Simulation summary

Hf₄TiTa (Amm2) was studied in r²SCAN, where its theoretical density equals 12.57 g/cm³, its mean distance to the closest neighbouring atom equals 2.948 Å, its a-axis lattice constant equals 3.162 Å, its cell parameter along the b axis equals 5.100 Å, its c-axis lattice parameter equals 15.45 Å and its avg. NN distance at the Ta site (8 neighbors) equals 2.953 Å.